{"formula": "6-atom Al cluster on the Cu(111) surface", "case": "lowest-energy structure found, unreacted with the surface", "xc": "r2SCAN+rVV10", "remark": "this method missed its lab check; a larger cell may hold a lower, longer shape", "per-atom dissociation energy of the supported cluster into isolated adatoms [eV]": 0.51, "energy required to detach a single atom from the cluster onto the bare surface as an isolated adatom [eV]": 0.82, "E/atom above the bulk metal [eV]": -0.10, "Eb = (E_slab + n E_atom − E_cluster/slab)/n [eV]": 3.84, "dissociation energy into adsorbed 4-atom and 2-atom clusters [eV]": 1.41, "dissociation energy into adsorbed 3-atom and 3-atom clusters [eV]": 1.43}
{"formula": "5-atom Cu cluster on TiN(111), with a full layer of O in the places of the next N, and H on one O in three", "case": "lowest-energy structure found, unreacted with the surface", "xc": "r2SCAN+rVV10", "remark": "this method missed its lab check; the intact adatom is only metastable; an idealized termination", "per-atom dissociation energy of the supported cluster into isolated adatoms [eV]": 1.32, "energy required to detach a single atom from the cluster onto the bare surface as an isolated adatom [eV]": 1.98}
{"formula": "a 5-atom Ni cluster on Ag(111)", "case": "lowest form found, unreacted with the surface", "xc": "r2SCAN+rVV10", "remark": "this method missed its lab check", "per-atom dissociation energy of the supported cluster into isolated adatoms [eV]": 0.83, "energy required to detach a single atom from the cluster onto the bare surface as an isolated adatom [eV]": 1.32, "E/atom above the bulk metal [eV]": 1.41, "Eb = (E_slab + n E_atom − E_cluster/slab)/n [eV]": 3.44, "dissociation energy into adsorbed 3-atom and 2-atom clusters [eV]": 1.79}
{"formula": "a 4-atom Pt cluster on Ta(110)", "case": "lowest form found, unreacted with the surface", "xc": "r2SCAN+rVV10", "remark": "this method missed its lab check", "per-atom dissociation energy of the supported cluster into isolated adatoms [eV]": -0.03, "energy required to detach a single atom from the cluster onto the bare surface as an isolated adatom [eV]": 0.03, "E/atom above the bulk metal [eV]": -1.43, "Eb = (E_slab + n E_atom − E_cluster/slab)/n [eV]": 7.54, "dissociation energy into adsorbed 2-atom and 2-atom clusters [eV]": 0.13}
{"formula": "Ta4 cluster on defective freestanding 1L-MoS2, with 1 of every 16 top-face S atoms missing", "case": "lowest-energy structure found, unreacted with the surface", "xc": "rev-vdW-DF2", "remark": "the same calculation in r2SCAN+rVV10 missed its lab check; each separated part has a vacancy of its own; rests on an intact structure that is metastable against reacting with the surface; the flat form isn't level", "per-atom dissociation energy of the supported cluster into isolated adatoms [eV]": -0.18, "energy required to detach a single atom from the cluster onto the bare surface as an isolated adatom [eV]": 0.27, "dissociation energy into adsorbed 2-atom and 2-atom clusters [eV]": 0.92}
{"formula": "Ru cluster with 4 atoms on θ-TaN(0001), the next N sites being fully occupied by NH", "case": "lowest-energy structure found, unreacted with the surface", "xc": "r2SCAN+rVV10", "remark": "this method missed its lab check; a lower flat form between the capping groups may have been missed; rests on an intact structure that is metastable against reacting with the surface; the program warned about an electronic state; the slab's magnetism may be an artefact; a cluster changed between flat and heaped in this method; an idealized termination", "per-atom dissociation energy of the supported cluster into isolated adatoms [eV]": 1.01, "E/atom above the bulk metal [eV]": 3.14, "Eb = (E_slab + n E_atom − E_cluster/slab)/n [eV]": 3.53, "dissociation energy into adsorbed 2-atom and 2-atom clusters [eV]": 3.24}
{"formula": "Mo_n cluster (n = 2) on silylated α-cristobalite SiO2(101) (OSiMe3 coverage 2.4 nm⁻², OH coverage 2.4 nm⁻²)", "case": "lowest-energy structure found, unreacted with the surface", "xc": "HSE06+D3(BJ)//r2SCAN+rVV10", "remark": "the same calculation in r2SCAN+rVV10 missed its lab check; an atom lies within the surface; may include a change of the surface itself; rests on an intact structure that is metastable against reacting with the surface", "per-atom dissociation energy of the supported cluster into isolated adatoms [eV]": 1.13, "energy required to detach a single atom from the cluster onto the bare surface as an isolated adatom [eV]": 2.27}
{"formula": "cluster of 6 Ir atoms on a WS2 monolayer", "case": "lowest-energy structure found, unreacted with the surface", "xc": "HSE06+D3(BJ)//r2SCAN+rVV10", "remark": "the same calculation in r2SCAN+rVV10 missed its lab check; the program warned about an electronic state", "per-atom dissociation energy of the supported cluster into isolated adatoms [eV]": 1.63, "Eb = (E_slab + n E_atom − E_cluster/slab)/n [eV]": 4.37}